Simulation summary

r2SCAN run on interstitial boron in the Σ9 (221)[1-10] symmetrical tilt boundary of CsCl-structured RuAl, 3.75 solute atoms per nm² finished: shortest B–Ru interatomic distance = 2.07 Å, shortest B–Al interatomic distance = 2.21 Å, boron solute charge by Bader partitioning = -0.54 e, Δδ_n (normal expansion, relative to clean GB) = 0.30 Å
r2SCAN run on B at a (11-21)[1-100] STGB in hcp Ru, interstitial, 4.77 solute atoms per nm² finished: shortest B–Ru interatomic distance = 1.99 Å, boron solute charge by Bader partitioning = -0.07 e, Δδ_n (normal expansion, relative to clean GB) = 0.34 Å